Computed values

gaseous TiCl4(C2H4) was studied in PBE0-D3(BJ), where its molecular dipole moment equals 0.41 D, its energy of the highest occupied molecular orbital equals -8.01 eV, its calculated E_LUMO − E_HOMO equals 4.38 eV, its E_ZPE equals 151.7 kJ mol⁻¹, its standard molar entropy S°_m(298 K) equals 469 J/(mol K) and its harmonic ν̃ of the most intense IR band equals 503 cm⁻¹.

Within ωB97M-V without VV10//ωB97X-D3(BJ), gaseous As(SiH3) (name: (silyl)arsenic) is found to have an electric dipole moment of 0.17 D.

gaseous Te(OSiMe3)2 was studied in PBE0-D3(BJ), where its molecular dipole moment equals 0.13 D, its energy of the highest occupied molecular orbital equals -5.75 eV, its calculated E_LUMO − E_HOMO equals 4.34 eV, its E_ZPE equals 604.3 kJ mol⁻¹, its standard molar entropy S°_m(298 K) equals 594 J/(mol K) and its harmonic ν̃ of the most intense IR band equals 870 cm⁻¹.

gaseous ZnH2 (name: zinc dihydride) was studied in ωB97M-V without VV10//ωB97X-D3(BJ), where its electric dipole moment equals 0.00 D.

Within ωB97M-V without VV10//ωB97X-D3(BJ), gaseous RhCp(CO)(PMe3) (name: carbonyl(cyclopentadienyl)(trimethylphosphine)rhodium) is found to have an electric dipole moment of 3.72 D.

gaseous W(CO)5(N2) (name: pentacarbonyl(dinitrogen)tungsten) was studied in ωB97M-V without VV10//ωB97X-D3(BJ), where its electric dipole moment equals 2.03 D.

Within ωB97M-V without VV10//ωB97X-D3(BJ), gaseous Ta(SiCl3)Cl4 (name: tetrachloro(trichlorosilyl)tantalum) is found to have an electric dipole moment of 0.53 D.

gaseous NHCl2 (name: dichloroamine) was studied in ωB97M-V without VV10//ωB97X-D3(BJ), where its electric dipole moment equals 1.35 D and its mean electronic polarisability at zero frequency equals 6.18 Å³.

Within PBE0-D3(BJ), gaseous MoCl5(thf) (thf: tetrahydrofuran) is found to have a molecular dipole moment of 6.65 D, an energy of the highest occupied molecular orbital of -7.20 eV, a calculated E_LUMO − E_HOMO of 2.45 eV, an E_ZPE of 331.5 kJ mol⁻¹, a standard molar entropy S°_m(298 K) of 527 J/(mol K) and a harmonic ν̃ of the most intense IR band of 380 cm⁻¹.

Within scalar-relativistic r²SCAN, an isolated pair of neutral Be and I atoms (lowest electronic state found, positive if the I end is positive) is found to have an electric dipole moment at an internuclear distance of 0.45 Å of 3.75 D, an electric dipole moment at an internuclear distance of 0.5 Å of 3.74 D, an electric dipole moment at an internuclear distance of 0.6 Å of 3.23 D, an electric dipole moment at an internuclear distance of 0.7 Å of -0.56 D, an electric dipole moment at an internuclear distance of 0.8 Å of 0.49 D and an electric dipole moment at an internuclear distance of 0.9 Å of 1.68 D.

Within scalar-relativistic r²SCAN, an isolated He⁰–Cs⁰ atom pair (lowest-energy state found, μ > 0 for Cs(δ+) polarity) is found to have an electric dipole moment at an internuclear distance of 1.4 Å of 2.31 D, an electric dipole moment at an internuclear distance of 1.5 Å of 1.80 D, an electric dipole moment at an internuclear distance of 1.6 Å of 1.22 D, an electric dipole moment at an internuclear distance of 1.8 Å of 0.12 D, an electric dipole moment at an internuclear distance of 2 Å of -0.69 D and an electric dipole moment at an internuclear distance of 2.2 Å of -1.22 D.

an isolated Sr⁰–Re⁰ atom pair (lowest-energy state found, μ > 0 for Re(δ+) polarity) was studied in scalar-relativistic r²SCAN, where its electric dipole moment at an internuclear distance of 0.35 Å equals -2.09 D, its electric dipole moment at an internuclear distance of 0.4 Å equals -3.21 D, its electric dipole moment at an internuclear distance of 0.45 Å equals -1.80 D, its electric dipole moment at an internuclear distance of 0.5 Å equals -0.51 D, its electric dipole moment at an internuclear distance of 0.6 Å equals 1.39 D and its electric dipole moment at an internuclear distance of 0.7 Å equals 1.20 D.

an isolated C⁰–Si⁰ atom pair (lowest-energy state found, μ > 0 for Si(δ+) polarity) was studied in scalar-relativistic r²SCAN, where its electric dipole moment at an internuclear distance of 0.07 Å equals 3.60 D, its electric dipole moment at an internuclear distance of 0.1 Å equals 4.86 D, its electric dipole moment at an internuclear distance of 0.125 Å equals 4.67 D, its electric dipole moment at an internuclear distance of 0.15 Å equals -0.22 D, its electric dipole moment at an internuclear distance of 0.2 Å equals -1.77 D and its electric dipole moment at an internuclear distance of 0.25 Å equals -1.57 D.

an isolated pair of neutral Sr and La atoms (lowest electronic state found, positive if the La end is positive) was studied in scalar-relativistic r²SCAN, where its electric dipole moment at an internuclear distance of 0.35 Å equals -0.65 D, its electric dipole moment at an internuclear distance of 0.4 Å equals -2.00 D, its electric dipole moment at an internuclear distance of 0.45 Å equals -2.13 D, its electric dipole moment at an internuclear distance of 0.5 Å equals -1.70 D, its electric dipole moment at an internuclear distance of 0.6 Å equals -1.25 D and its electric dipole moment at an internuclear distance of 0.7 Å equals -0.27 D.

Within scalar-relativistic r²SCAN, an isolated As⁰–Hf⁰ atom pair (lowest-energy state found, μ > 0 for Hf(δ+) polarity) is found to have an electric dipole moment at an internuclear distance of 1.4 Å of -0.66 D, an electric dipole moment at an internuclear distance of 1.5 Å of 0.51 D, an electric dipole moment at an internuclear distance of 1.6 Å of 0.98 D, an electric dipole moment at an internuclear distance of 1.8 Å of 2.94 D, an electric dipole moment at an internuclear distance of 2 Å of 4.03 D and an electric dipole moment at an internuclear distance of 2.2 Å of 4.61 D.

Within ωB97X-D3(BJ), gaseous RuH2(dmbd)(CO)2 (dmbd: 2,3-dimethylbutadiene) (remark: a species has a lower, rearranged form) is found to have an electric dipole moment of 2.88 D.